Computed values

formula	symmetry	system	theory	remark	result
monoclinic ZnSe₂O₅ (zinc diselenite)	C2/c	-	r²SCAN+D4	-	net magnetic moment 0.0 μB/atom
tetragonal V₄CeO₁₂(101)	I4₁/acd	-	r2SCAN meta-GGA	-	surface energy 0.6 J/m2
rhombohedral InF₃ (indium trifluoride)	R3̄c	-	r²SCAN, without spin-orbit coupling, over all directions	-	mean electron effective mass 0.51 m_e
NiAs-type MgTe	P63/mmc	bands: hse06, direction: fastest, kelvin: 300, field: 100, length: 50	ensemble Monte Carlo (on r²SCAN's valleys corrected by HSE06)	with couplings borrowed from higher states	maximum drift velocity of electrons 1.31 10⁷ cm/s; field at which electrons reach 90% of their maximum velocity 65 kV/cm; field at the electrons' peak velocity 87 kV/cm; fall of the electrons' velocity between the field of its maximum and twice that field 25 %; drift velocity of electrons at 100 kV/cm 1.28 10⁷ cm/s; mean energy of electrons at 100 kV/cm 0.457 eV
tetragonal WGe₂ (tungsten digermanide)	I4/mmm	(110)-oriented surface	r2SCAN meta-GGA	-	surface energy 1.9 J/m2
trigonal Gd₂CF₂	P3̄m1	-	Boltzmann equation in r²SCAN	without scattering by spins	ratio of the lattice thermal conductivity in r2SCAN at 300 K in the best direction to that in the worst 1.5; lattice thermal conductivity in r2SCAN at 300 K in the worst direction 4.34 W/(m K); mean lattice thermal conductivity at 300 K by the Boltzmann equation in r2SCAN 5.92 W/(m K)
NiCr2O7	P-1	(010) surface	r²SCAN+U	-	ionization energy 8.4 eV
rhombohedral SbAs₃O₆	R3c	-	r2SCAN meta-GGA	-	net magnetic moment 0.0 μB/atom
β-NaFeO2-type magnesium silicon nitride	-	-	G0W0 with the Bethe-Salpeter equation (from r²SCAN)	-	energy of the lowest direct exciton by G0W0 and the Bethe-Salpeter equation 6.37 eV; calculated binding energy of the exciton that the optical gap counts 0.36 eV
RbCuS2	Cmcm	-	r2SCAN meta-GGA	-	formation energy -0.7 eV/atom
orthorhombic NiLaCaN₂	Pnma	-	r2SCAN meta-GGA	the magnetic order is undecided	net magnetic moment 0.0 μB/atom
orthorhombic Zn₃CdSe₄	Pmn2₁	-	r²SCAN+rVV10	-	net magnetic moment 0.0 μB/atom
orthorhombic Si₃C₄	Pna2₁	-	r2SCAN meta-GGA	-	bulk modulus 81 GPa
orthorhombic Al₆Sb₄Te₃(100)	Imm2	-	r²SCAN+rVV10	-	ionization energy 4.6 eV
hexagonal In₃O₆B(112̄0)	P6₃/m	-	r2SCAN meta-GGA	perhaps lowered by a distortion	surface energy 1.1 J/m2
IrSbTe	P213	-	Meep, on r²SCAN with the gap of HSE06	-	wire-grid extinction ratio at 365 nm 52.4 dB; wire-grid transmittance at 365 nm 56 %